amorphous In-Ga-O with In:Ga = 2:1, Ga atom (with a share of the trapped electrons; neighbours O at 1.91, 1.94 and 1.95 Å; nearest metal In at 2.72 Å; 3.99 Å from the defect) at an O vacancy holding one H (charge -1; as H on metal; the missing O was bonded to 2 In and 1 Ga; nearest metals Ga at 1.9 Å, In at 2.1 Å, In at 2.3 Å, In at 3.2 Å and Ga at 3.3 Å) | HSE06 on r2SCAN geometries (remark: such values missed their lab check; a learned potential made the glass; metals trap two of the electrons, and in HSE06 such forms are almost never as stable as charge +1) | quadrupole interaction constant C_Q of the ⁷¹Ga nucleus -20.2 MHz | electric field gradient asymmetry parameter 0.81
amorphous In-Ga-O with In:Ga = 1:1, Ga atom (bonded to 4 O; 3.61 Å from the defect) at an O vacancy (charge 0; the missing O was bonded to 3 In and 1 Ga; nearest metals Ga at 1.6 Å, In at 2.1 Å, In at 2.6 Å, In at 2.6 Å and Ga at 3.6 Å) | HSE06 on r2SCAN geometries (remark: such values missed their lab check; a learned potential made the glass) | quadrupole interaction constant C_Q of the ⁷¹Ga nucleus 15.9 MHz
amorphous oxide with a metal composition of In:Ga:Zn = 1:3:6, Ga atom (bonded to 4 O; 3.67 Å from the defect) at an O vacancy (charge +2; the missing O was bonded to 1 Ga and 3 Zn; nearest metals Zn at 2.2 Å, Ga at 2.3 Å, Zn at 2.5 Å, Zn at 2.6 Å and Ga at 3.1 Å) | DFT-r2SCAN (remark: such values missed their lab check; a learned potential made the glass; includes a lasting rearrangement of the glass) | quadrupole interaction constant C_Q of the ⁷¹Ga nucleus 12.5 MHz | electric field gradient asymmetry parameter 0.73
amorphous In-Ga-O with In:Ga = 1:2, Ga atom (bonded to 5 O; 2.58 Å from the defect) at interstitial H (charge -1; as a hydroxyl; nearest metals Ga at 2.4 Å, Ga at 2.6 Å, In at 2.6 Å, Ga at 2.7 Å and In at 3.0 Å) | HSE06 on r2SCAN geometries (remark: such values missed their lab check; a learned potential made the glass; metals trap two of the electrons, and in HSE06 such forms are almost never as stable as charge +1) | quadrupole interaction constant C_Q of the ⁷¹Ga nucleus 24.9 MHz
amorphous oxide with a metal composition of In:Ga:Zn = 1:2:1, Ga atom (bonded to 4 O and 1 H; to 5 O without the defect; 1.98 Å from the defect) at an O vacancy with one H 2.4 Å away (charge -1; as H on metal; the missing O was bonded to 3 Ga; the metals nearest to the vacant site are Ga at 1.4 Å, Zn at 2.0 Å, Ga at 2.3 Å, Zn at 3.0 Å and Ga at 3.2 Å) | DFT-r2SCAN (remark: such values missed their lab check; a learned potential made the glass; metals trap two of the electrons, and in HSE06 such forms are almost never as stable as charge +1) | quadrupole interaction constant C_Q of the ⁷¹Ga nucleus -20.4 MHz | electric field gradient asymmetry parameter 0.76
amorphous Ga2O3, Ga atom (neighbours O at 1.80, 1.84, 1.85 and 1.94 Å; nearest metal Ga at 2.96 Å; 2.4 Å from the defect) at interstitial H (charge +1; as a hydroxyl; nearest metals Ga at 2.3 Å, Ga at 2.4 Å, Ga at 2.4 Å, Ga at 2.5 Å and Ga at 2.9 Å) | LAK on r2SCAN geometries (remark: such values missed their lab check; a learned potential made the glass) | quadrupole interaction constant C_Q of the ⁷¹Ga nucleus 29.9 MHz | electric field gradient asymmetry parameter 0.38
amorphous In-Ga-Zn oxide (In:Ga:Zn = 1:3:2), Ga atom (bonded to 4 O; 2.80 Å from the defect) at interstitial H (charge -1; as H on metal; nearest metals Zn at 1.8 Å, In at 2.0 Å, Zn at 2.6 Å, Ga at 2.8 Å and Ga at 2.9 Å) | HSE06 on r2SCAN geometries (remark: such values missed their lab check; a learned potential made the glass; usually not the lowest form at this charge) | quadrupole interaction constant C_Q of the ⁷¹Ga nucleus 6.1 MHz
amorphous Ga-Zn-O with Ga:Zn = 1:1, Ga atom (neighbours O at 1.84, 1.90 and 1.90 Å; H at 1.59 Å; nearest metal Ga at 2.95 Å; 1.59 Å from the defect) at an O vacancy holding one H (charge +1; as H on metal; the missing O was bonded to 1 Ga and 3 Zn; nearest metals Ga at 1.9 Å, Zn at 2.1 Å, Zn at 2.7 Å, Ga at 2.8 Å and Zn at 3.1 Å) | DFT-r2SCAN (remark: such values missed their lab check; a learned potential made the glass) | quadrupole interaction constant C_Q of the ⁷¹Ga nucleus 15.8 MHz | electric field gradient asymmetry parameter 0.57
amorphous In-Ga oxide (In:Ga = 1:5), Ga atom (bonded to 4 O; 3.29 Å from the defect) at an O vacancy holding one H (charge +1; as H on metal; the missing O was bonded to 1 In and 2 Ga; nearest metals Ga at 1.6 Å, Ga at 2.0 Å, In at 2.5 Å, Ga at 3.3 Å and Ga at 3.6 Å) | HSE06 on r2SCAN geometries (remark: such values missed their lab check; a learned potential made the glass) | quadrupole interaction constant C_Q of the ⁷¹Ga nucleus -20.3 MHz
amorphous Ga-Zn-O with Ga:Zn = 5:1, Ga atom (bonded to 5 O; to 4 O without the defect; 2.49 Å from the defect) at interstitial H (charge -1; as a hydroxyl; nearest metals Ga at 2.4 Å, Ga at 2.5 Å, Zn at 2.8 Å, Ga at 2.9 Å and Ga at 3.0 Å) | HSE06 on r2SCAN geometries (remark: such values missed their lab check; a learned potential made the glass; metals trap two of the electrons; includes a lasting rearrangement of the glass) | quadrupole interaction constant C_Q of the ⁷¹Ga nucleus 11.0 MHz
amorphous oxide with a metal composition of In:Ga:Zn = 3:1:1, Ga atom (bonded to 4 O; 3.86 Å from the defect) at an O vacancy (charge +2; the missing O was bonded to 2 In and 1 Ga; nearest metals Ga at 2.1 Å, In at 2.2 Å, In at 2.3 Å, In at 3.2 Å and Zn at 3.3 Å) | DFT-r2SCAN (remark: such values missed their lab check; a learned potential made the glass; includes a lasting rearrangement of the glass) | quadrupole interaction constant C_Q of the ⁷¹Ga nucleus -18.2 MHz | electric field gradient asymmetry parameter 0.29
amorphous oxide with a metal composition of In:Ga:Zn = 3:2:1, Ga atom (bonded to 4 O; 3.56 Å from the defect) at an O vacancy holding two H (charge 0; as two H on metals; the missing O was bonded to 2 In and 2 Ga; nearest metals Ga at 1.6 Å, Ga at 1.9 Å, In at 2.9 Å, In at 3.4 Å and In at 3.5 Å) | HSE06 on r2SCAN geometries (remark: such values missed their lab check; a learned potential made the glass; includes a lasting rearrangement of the glass) | quadrupole interaction constant C_Q of the ⁷¹Ga nucleus 14.7 MHz
amorphous Ga-Zn-O with Ga:Zn = 2:1, Ga atom (bonded to 4 O at 1.82 to 1.90 Å) (the highest in coupling of 4 such), defect-free, melt-quenched sample 7 | HSE06 on r2SCAN geometries (remark: such values missed their lab check; a learned potential made the glass) | quadrupole interaction constant C_Q of the ⁷¹Ga nucleus 17.7 MHz
amorphous oxide with a metal composition of In:Ga:Zn = 2:3:1, Ga atom (bonded to 4 O; to 5 O without the defect; 3.86 Å from the defect) at interstitial H (charge -1; as a hydroxyl; nearest metals Ga at 2.3 Å, Ga at 2.3 Å, Ga at 2.7 Å, In at 2.8 Å and In at 2.9 Å) | LAK on r2SCAN geometries (remark: such values missed their lab check; a learned potential made the glass; metals trap two of the electrons, and in HSE06 such forms are almost never as stable as charge +1) | quadrupole interaction constant C_Q of the ⁷¹Ga nucleus 12.3 MHz
amorphous oxide with a metal composition of In:Ga:Zn = 1:4:1, Ga atom (neighbours O at 1.81, 1.85 and 1.86 Å; H at 1.62 Å; nearest metal Ga at 2.95 Å; 1.62 Å from the defect) at an O vacancy holding two H (charge 0; as two H on metals; the missing O was bonded to 3 Ga and 1 Zn; nearest metals Ga at 1.7 Å, Ga at 2.0 Å, Ga at 2.4 Å, Zn at 2.7 Å and Ga at 3.5 Å) | HSE06 on r2SCAN geometries (remark: such values missed their lab check; a learned potential made the glass) | quadrupole interaction constant C_Q of the ⁷¹Ga nucleus -17.8 MHz | electric field gradient asymmetry parameter 0.64
amorphous In-Ga-Zn oxide (In:Ga:Zn = 1:1:2), Ga atom (bonded to 4 O; 3.00 Å from the defect) at an O vacancy (charge 0; the missing O was bonded to 2 In, 1 Ga and 1 Zn; nearest metals Ga at 1.6 Å, In at 1.9 Å, Zn at 2.3 Å, In at 2.7 Å and Ga at 3.0 Å) | HSE06 on r2SCAN geometries (remark: such values missed their lab check; a learned potential made the glass; includes a lasting rearrangement of the glass) | quadrupole interaction constant C_Q of the ⁷¹Ga nucleus 10.3 MHz